Relaxed structures from a DFT study of the aqueous equilibrium [Ru(C3H2O4)(H2O)4] + C3H2O4²⁻ ⇌ [Ru(C3H2O4)2(H2O)2]²⁻ + 2 H2O; ligand, in any protonation state: malonate

They can include metastable forms and fragments. Learned potentials proposed many of the starting structures.

A dissolved species (6 C, 8 H, 10 O and 1 Ru atoms, charge -2, singlet), relaxed in B3LYP-D4 in a continuum of water:
25
pbc="F F F"
Ru -0.811 0.356 -0.041
O -1.118 0.032 2.014
C -0.469 -0.83 2.702
O -0.728 -1.074 3.9
C 0.69 -1.567 2.028
C 0.33 -2.302 0.737
O -0.227 -1.639 -0.205
O 0.611 -3.517 0.63
H 1.137 -2.272 2.737
H 1.442 -0.806 1.763
O -0.618 0.738 -2.101
C 0.501 0.726 -2.722
O 0.611 1.045 -3.926
C 1.746 0.273 -1.957
C 2.033 1.046 -0.669
O 1.115 1.104 0.221
O 3.156 1.574 -0.514
H 2.619 0.322 -2.615
H 1.577 -0.777 -1.668
O -1.548 2.4 0.111
O -2.856 -0.356 -0.313
H -3.262 -0.592 0.538
H -1.064 2.924 0.77
H -1.42 2.878 -0.726
H -3.447 0.315 -0.692

A dissolved species (6 C, 10 H, 11 O and 1 Ru atoms, charge -2, singlet), relaxed in B3LYP-D4 in a continuum of water:
28
pbc="F F F"
Ru -1.084 0.391 0.067
O 0.948 -0.066 0.282
C 1.86 0.807 0.45
O 1.689 1.926 1.008
C 3.204 0.481 -0.159
C 3.246 0.826 -1.665
O 2.179 1.189 -2.245
O 4.361 0.715 -2.232
H 3.415 -0.595 -0.067
H 4.01 1.034 0.343
O -1.357 -1.358 -1.039
C -1.305 -2.533 -0.533
O -1.583 -3.561 -1.188
C -0.854 -2.679 0.921
C -1.645 -1.869 1.948
O -1.75 -0.605 1.774
O -2.138 -2.457 2.936
H -0.87 -3.738 1.202
H 0.187 -2.319 0.967
O -0.871 2.255 1.154
O -0.429 1.432 -1.721
O -3.18 0.841 -0.308
H 0.133 2.266 1.235
H -1.214 2.191 2.058
H 0.559 1.333 -1.856
H -0.583 2.388 -1.672
H -3.619 0.102 -0.761
H -3.306 1.602 -0.897

A dissolved species (6 C, 12 H, 12 O and 1 Ru atoms, charge -2, singlet), relaxed in B3LYP-D4 in a continuum of water:
31
pbc="F F F"
Ru -0.143 -1.124 -0.254
O 1.56 -0.918 -1.448
C 2.131 0.059 -2.044
O 3.179 -0.09 -2.714
C 1.51 1.453 -1.964
C 0.798 1.782 -3.286
O 1.34 2.58 -4.085
O -0.313 1.198 -3.502
H 0.789 1.496 -1.141
H 2.314 2.181 -1.795
O -0.049 0.648 0.853
C 0.207 0.699 2.101
O 0.895 -0.153 2.727
C -0.456 1.822 2.863
C -1.914 1.471 3.24
O -2.503 2.276 4.003
O -2.436 0.416 2.767
H -0.492 2.733 2.247
H 0.093 2.051 3.787
O -1.461 -0.088 -1.583
O 1.107 -2.176 1.137
O -1.873 -1.493 0.99
O -0.439 -2.933 -1.414
H -0.993 0.397 -2.345
H -2.086 -0.696 -2.005
H 2.003 -2.29 0.784
H 1.175 -1.469 1.854
H -1.789 -2.299 1.521
H -2.021 -0.754 1.653
H -0.411 -3.744 -0.881
H 0.277 -3.036 -2.064

A dissolved species (6 C, 8 H, 10 O and 1 Ru atoms, charge -2, singlet), relaxed in B3LYP-D4 in a continuum of water:
25
pbc="F F F"
Ru 0.293 -0.479 0.625
O -1.508 0.534 0.355
C -2.357 0.255 -0.561
O -3.461 0.835 -0.656
C -1.987 -0.811 -1.593
C -1.583 -2.167 -1.013
O -0.626 -2.198 -0.164
O -2.179 -3.196 -1.4
H -1.115 -0.428 -2.148
H -2.819 -0.945 -2.293
O 1.106 0.108 -1.203
C 1.382 1.32 -1.508
O 1.936 1.633 -2.585
C 0.988 2.424 -0.527
C 1.523 2.254 0.896
O 1.259 1.165 1.515
O 2.176 3.186 1.415
H 1.304 3.394 -0.923
H -0.112 2.411 -0.457
O -0.493 -1.125 2.554
O 2.153 -1.564 0.969
H -0.902 -2.005 2.496
H 0.19 -1.212 3.239
H 2.04 -2.366 1.503
H 2.791 -1.023 1.463

A dissolved species (6 C, 8 H, 10 O and 1 Ru atoms, charge -2, singlet), relaxed in B3LYP-D4 in a continuum of water:
25
pbc="F F F"
Ru 0.828 0.019 0.137
O 1.239 -0.134 -1.92
C 0.394 -0.555 -2.784
O 0.685 -0.727 -3.988
C -1.037 -0.829 -2.32
C -1.168 -1.805 -1.151
O -0.522 -1.555 -0.075
O -1.914 -2.802 -1.272
H -1.451 0.134 -1.978
H -1.634 -1.188 -3.164
O 0.548 0.176 2.216
C -0.547 0.552 2.76
O -0.664 0.732 3.992
C -1.767 0.76 1.86
C -1.564 1.734 0.7
O -0.595 1.522 -0.11
O -2.359 2.69 0.562
H -2.618 1.087 2.466
H -2.005 -0.22 1.415
O 2.295 1.616 0.368
O 2.371 -1.499 0.401
H 3.184 1.368 0.065
H 2.408 1.855 1.303
H 3.105 -1.208 0.967
H 2.786 -1.723 -0.449

A dissolved species (6 C, 10 H, 11 O and 1 Ru atoms, charge -2, singlet), relaxed in B3LYP-D4 in a continuum of water:
28
pbc="F F F"
Ru -0.292 0.536 -0.979
O 0.2 1.572 2.943
C 0.053 0.568 3.702
O 0.378 0.539 4.915
C -0.557 -0.729 3.121
C -1.085 -0.509 1.722
O -0.228 -0.594 0.783
O -2.293 -0.18 1.564
H 0.239 -1.489 3.116
H -1.354 -1.067 3.797
O -0.645 -1.049 -2.289
C 0.177 -2.013 -2.478
O -0.005 -2.893 -3.346
C 1.409 -2.105 -1.576
C 2.298 -0.861 -1.529
O 1.761 0.259 -1.217
O 3.519 -0.978 -1.766
H 2.011 -2.97 -1.871
H 1.039 -2.267 -0.55
O -0.229 1.795 -2.753
O -2.432 0.856 -0.8
O 0.029 2.219 0.353
H -2.657 1.797 -0.742
H -0.372 2.736 -2.559
H 0.081 1.921 1.307
H 0.871 2.666 0.181
H 0.646 1.759 -3.175
H -2.563 0.483 0.127

A dissolved species (6 C, 8 H, 10 O and 1 Ru atoms, charge -2, singlet), relaxed in B3LYP-D4 in a continuum of water:
25
pbc="F F F"
Ru 0.826 0.008 0.157
O 1.276 -0.12 -1.893
C 0.444 -0.523 -2.778
O 0.756 -0.678 -3.979
C -0.998 -0.795 -2.344
C -1.166 -1.777 -1.185
O -0.544 -1.541 -0.092
O -1.923 -2.762 -1.329
H -1.413 0.169 -2.007
H -1.578 -1.144 -3.204
O 0.494 0.137 2.228
C -0.61 0.523 2.747
O -0.761 0.679 3.979
C -1.799 0.77 1.817
C -1.552 1.75 0.67
O -0.569 1.529 -0.119
O -2.329 2.719 0.521
H -2.659 1.108 2.405
H -2.047 -0.201 1.356
O 2.318 1.581 0.42
O 2.338 -1.537 0.462
H 2.783 1.789 -0.407
H 3.02 1.336 1.045
H 2.48 -1.734 1.403
H 3.214 -1.284 0.127

A dissolved species (6 C, 10 H, 11 O and 1 Ru atoms, charge -2, singlet), relaxed in B3LYP-D4 in a continuum of water:
28
pbc="F F F"
Ru 0.615 0.598 0.219
O 2.074 0.573 1.723
C 1.834 0.289 2.948
O 2.693 0.406 3.849
C 0.45 -0.252 3.31
C -0.741 0.613 2.894
O -0.851 0.952 1.665
O -1.584 0.936 3.76
H 0.34 -1.215 2.784
H 0.404 -0.438 4.388
O -0.929 0.614 -1.229
C -0.844 0.052 -2.369
O 0.232 -0.112 -3.009
C -2.124 -0.533 -2.92
C -2.4 -1.94 -2.345
O -1.683 -2.366 -1.389
O -3.344 -2.583 -2.866
H -2.085 -0.609 -4.016
H -2.983 0.1 -2.648
O 0.242 -1.515 0.243
O 0.931 2.733 0.166
O 2.128 0.261 -1.294
H 1.026 -2.031 0
H -0.466 -1.777 -0.417
H 1.612 2.999 0.807
H 1.257 3.051 -0.691
H 2.669 1.047 -1.468
H 1.527 0.146 -2.096

A dissolved species with 12 outer waters (6 C, 32 H, 22 O and 1 Ru atoms, charge -2, singlet), relaxed in B3LYP-D4 in a continuum of water:
61
pbc="F F F"
Ru 0.134 -0.642 0.062
O -1.588 0.511 -0.138
C -2.539 0.274 -0.957
O -3.583 0.964 -1.005
C -2.378 -0.872 -1.952
C -1.987 -2.226 -1.375
O -0.976 -2.301 -0.6
O -2.645 -3.242 -1.708
H -1.56 -0.582 -2.633
H -3.296 -0.973 -2.538
O 0.827 -0.233 -1.853
C 1.198 0.916 -2.256
O 1.717 1.096 -3.386
C 0.969 2.135 -1.365
C 1.471 2.053 0.069
O 1.233 1.004 0.752
O 2.063 3.045 0.565
H 1.391 3.021 -1.848
H -0.124 2.273 -1.294
O -0.554 -1.104 2.074
O 1.924 -1.836 0.332
H -0.465 -2.046 2.285
H 0.03 -0.63 2.721
H 1.751 -2.761 0.034
H 2.224 -1.899 1.279
O 2.805 -1.861 2.885
H 2.459 -2.603 3.404
H 2.318 -1.065 3.215
O 1.314 0.355 3.349
H 1.4 0.789 2.464
H 1.196 1.083 4.005
O 2.188 -1.21 -4.773
H 2.758 -0.94 -5.508
H 2.012 -0.373 -4.27
O 0.331 3.863 2.651
H 1.034 3.636 2.006
H -0.453 3.34 2.343
O 0.986 2.566 4.942
H 0.729 3.106 4.146
H 0.193 2.545 5.5
O -1.771 -5.714 -0.811
H -0.833 -5.567 -0.603
H -2.081 -4.826 -1.113
O -4.846 -3.179 -3.339
H -4.049 -3.189 -2.754
H -5.099 -4.11 -3.424
O 2.207 5.481 -0.672
H 2.432 6.087 0.049
H 2.155 4.592 -0.243
O -1.812 2.343 1.906
H -2.605 2.808 1.561
H -1.654 1.664 1.208
O -4.024 3.224 0.443
H -3.875 2.391 -0.078
H -4.889 3.106 0.863
O 3.978 -0.447 -0.957
H 3.253 -0.948 -0.521
H 4.764 -0.651 -0.431
O 0.913 -4.219 -0.569
H 1.203 -4.397 -1.477
H 0.128 -3.624 -0.663

A dissolved species with 12 outer waters (6 C, 32 H, 22 O and 1 Ru atoms, charge -2, singlet), relaxed in B3LYP-D4 in a continuum of water:
61
pbc="F F F"
Ru -0.081 -0.672 0.406
O -1.713 0.477 -0.186
C -2.527 0.147 -1.115
O -3.524 0.843 -1.419
C -2.255 -1.123 -1.919
C -2.008 -2.397 -1.119
O -1.176 -2.36 -0.151
O -2.596 -3.453 -1.451
H -1.333 -0.939 -2.497
H -3.074 -1.288 -2.625
O 0.884 -0.489 -1.444
C 1.349 0.606 -1.903
O 2.06 0.652 -2.938
C 1.004 1.909 -1.192
C 1.351 1.973 0.29
O 1.024 0.998 1.039
O 1.905 3.006 0.744
H 1.471 2.749 -1.714
H -0.09 2.028 -1.253
O -0.983 -0.857 2.362
O 1.562 -1.928 1.048
H -1.091 -1.813 2.573
H -0.351 -0.476 3.025
H 1.445 -2.857 0.72
H 1.606 -1.997 2.015
O -3.987 3.348 -0.459
H -3.834 2.428 -0.802
H -4.925 3.373 -0.218
O -1.189 -5.571 -0.428
H -1.594 -5.813 0.418
H -1.744 -4.82 -0.767
O 1.244 -4.395 -0.043
H 0.366 -4.854 -0.117
H 1.899 -5.089 0.123
O 0.165 2.786 4.949
H 0.056 3.273 4.088
H -0.729 2.729 5.318
O -2.178 2.568 1.53
H -2.845 3.032 0.98
H -1.951 1.792 0.964
O -1.378 -3.582 2.266
H -0.573 -4.092 2.44
H -1.317 -3.339 1.311
O -0.077 3.995 2.525
H 0.698 3.718 1.992
H -0.836 3.502 2.121
O 2.424 5.241 -0.746
H 2.33 5.963 -0.108
H 2.226 4.423 -0.226
O 3.302 -1.686 -3.797
H 2.694 -2.342 -3.395
H 2.889 -0.833 -3.528
O 0.978 0.435 3.71
H 1.153 0.784 2.806
H 0.677 1.222 4.223
O 3.234 2.943 -3.867
H 2.798 2.124 -3.526
H 3.664 2.666 -4.689
O 1.184 -3.015 -2.499
H 1.28 -3.554 -1.686
H 1.039 -2.101 -2.16

A dissolved species with 12 outer waters (6 C, 34 H, 23 O and 1 Ru atoms, charge -2, singlet), relaxed in B3LYP-D4 in a continuum of water:
64
pbc="F F F"
Ru -0.754 0.008 0.565
O 1.298 -0.122 1.035
C 1.961 0.821 1.587
O 1.471 1.658 2.39
C 3.408 0.945 1.158
C 3.527 1.454 -0.287
O 2.545 2.058 -0.81
O 4.628 1.268 -0.874
H 3.917 -0.026 1.232
H 3.938 1.66 1.804
O -0.575 -1.518 -0.859
C -0.761 -2.755 -0.584
O -1.23 -3.558 -1.417
C -0.391 -3.237 0.813
C -1.241 -2.658 1.94
O -1.4 -1.389 1.984
O -1.723 -3.43 2.796
H -0.437 -4.33 0.851
H 0.645 -2.916 1.009
O -1.099 1.607 1.985
O -0.125 1.492 -0.888
O -2.811 0.171 -0.101
H -0.171 1.718 2.34
H -1.662 1.28 2.727
H 0.854 1.641 -0.83
H -0.524 2.366 -0.645
H -3.072 -0.576 -0.721
H -2.931 0.98 -0.623
O 4.239 0.9 -3.537
H 3.933 1.726 -3.942
H 4.405 1.129 -2.585
O -2.98 -0.307 -4.102
H -2.045 -0.146 -3.814
H -3.4 0.567 -4.099
O 2.618 -1.923 -0.692
H 2.157 -1.298 -0.092
H 2.433 -1.588 -1.602
O 5.353 -1.441 -0.644
H 4.401 -1.702 -0.628
H 5.292 -0.464 -0.694
O 2.238 -1.015 -3.271
H 1.346 -0.605 -3.309
H 2.886 -0.285 -3.403
O -1.107 3.771 0.23
H -1.33 3.155 0.96
H -0.189 4.053 0.453
O 1.6 4.104 0.886
H 1.951 3.515 0.183
H 1.566 3.491 1.647
O -2.705 0.193 3.734
H -3.533 0.34 3.222
H -2.242 -0.501 3.2
O -3.554 -1.749 -1.816
H -2.85 -2.427 -1.819
H -3.431 -1.263 -2.668
O -4.764 0.434 1.887
H -4.111 0.343 1.155
H -5.145 1.317 1.772
O -3.162 -2.437 4.946
H -2.65 -2.795 4.181
H -3.154 -1.476 4.78
O -0.438 -0.117 -3.119
H -0.359 0.689 -2.566
H -0.557 -0.803 -2.411

A dissolved species with 12 outer waters (6 C, 34 H, 23 O and 1 Ru atoms, charge -2, singlet), relaxed in B3LYP-D4 in a continuum of water:
64
pbc="F F F"
Ru -1.243 0.493 0.015
O 0.786 0.164 0.43
C 1.62 1.09 0.673
O 1.321 2.208 1.184
C 3.043 0.848 0.224
C 3.227 1.201 -1.261
O 2.205 1.421 -1.97
O 4.412 1.237 -1.692
H 3.306 -0.215 0.338
H 3.752 1.444 0.814
O -1.276 -1.354 -0.972
C -1.182 -2.49 -0.396
O -1.303 -3.563 -1.03
C -0.86 -2.55 1.096
C -1.688 -1.684 2.034
O -1.964 -0.488 1.697
O -2.044 -2.155 3.145
H -0.896 -3.588 1.436
H 0.181 -2.2 1.203
O -1.276 2.393 1.064
O -0.488 1.521 -1.742
O -3.313 0.812 -0.514
H -0.3 2.462 1.273
H -1.752 2.295 1.921
H 0.503 1.464 -1.761
H -0.689 2.489 -1.678
H -3.546 0.635 -1.468
H -3.582 1.729 -0.349
O -3.897 0.224 -3.064
H -4.147 1 -3.588
H -2.985 -0.019 -3.374
O -1.346 -4.562 4.167
H -2.181 -5.032 4.313
H -1.607 -3.701 3.75
O -1.008 4.118 -1.131
H -1.329 3.729 -0.291
H -0.075 4.361 -0.92
O 1.656 4.453 -0.397
H 1.645 3.68 0.214
H 1.85 5.216 0.167
O -1.048 -6.051 -0.014
H -1.162 -5.122 -0.35
H -1.949 -6.378 0.125
O 2.046 2.23 -4.556
H 2.114 1.949 -3.607
H 1.749 3.152 -4.521
O 4.872 1.929 -4.329
H 3.955 2.106 -4.621
H 4.744 1.671 -3.385
O -1.299 -0.443 -3.537
H -1.285 -1.014 -2.734
H -0.964 0.4 -3.164
O -2.857 1.563 3.194
H -2.695 0.74 2.672
H -2.564 1.281 4.082
O 6.551 0.658 -0.103
H 5.771 0.869 -0.676
H 7.31 0.681 -0.704
O 0.309 -6.007 2.432
H -0.171 -6.015 1.573
H -0.277 -5.497 3.035
O -1.979 -0.284 5.228
H -2.064 -0.954 4.509
H -2.635 -0.55 5.89
